gaseous MoCl5(NHMe)⁺, doublet, cation of: pentachloro(methylamido)molybdenum by ωB97X-D3(BJ) (remark: the ion is at best metastable) -> ∠(Cl–Mo–N)_max 179 deg